| formula | symmetry | case | functional | result |
|---|---|---|---|---|
| ZnGeO3 (zinc metagermanate) | P1 | - | HSE06 | calculated energy band gap 3.64 eV |
| BaPPtSi2 | I4mm | (110)-oriented surface | PBEsol | E_vac − E_F 3.53 eV |